First-principles data

Task: estimate the r²SCAN with HSE06 band edges result for RhSb on GaN(0001) (remark: this method failed its lab check).
Answer: Schottky barrier to the conduction band 0.42 eV and Schottky barrier to the valence band 2.73 eV

Task: estimate the r²SCAN+rVV10 with HSE06 band edges result for a SrGa$_2$Te$_4$(010)/HfSe$_2$(0001) junction.
Answer: valence band step from HfSe$_2$ to SrGa$_2$Te$_4$ 0.75 eV and conduction band step from HfSe$_2$ to SrGa$_2$Te$_4$ 0.60 eV